Computed values

When Ca₃LaGe₈ in P4̄m2, no. 115 is calculated with optB88-vdW, the mean density of states in a window of roughly ±0.4 eV centred on E_F is 0.338 states/eV per atom.